Simulation summary

ωB97M-V//ωB97X-D3(BJ) gives the vapor-phase elimination of atomic O from SbOCl₂ to give SbCl₂ (remark: not checked against measurements) a ΔE_diss(0 K) of 2.94 eV.